With PBEsol on HSE06 geometries, we obtain for Na incorporated on the Ga sublattice (Na_Ga) in gallium nitride (charge +1, spin 3/2, about C3v symmetry, nucleus: Ga with 4 N at 1.94 to 2.01 Å, 4.95 Å from the atom with the most spin) an e²qQ/h for ⁶⁹Ga of 11.4 MHz and a net unpaired spin inside the atomic Voronoi polyhedron of -0.001 electrons.